Calculated properties

SrBi$_{2}$O$_{4}$ (space group C2)
functional: optB86b-vdW
cell volume per atom: 18.6 Å3/atom

Sc2FeRu (space group Fm-3m), double counting: fixed, bands: r2scan, kelvin: 600
functional: r²SCAN+DMFT at 600 K with a fixed double counting
magnetic-ion character at the poorer band edge in DMFT, set to 0 if gapless or if a wide band determines the gap: 0.00 %

Mg3N2 (space group R-3c)
functional: r2SCAN
magnetic moment: 0.00 μB per atom

PtInS4 (space group P21/m)
functional: r²SCAN+rVV10
theoretical density: 5.60 g/cm³
energy relative to competing phases: 29 meV per atom
E$_{coh}$ per atom: 4.03 eV atom⁻¹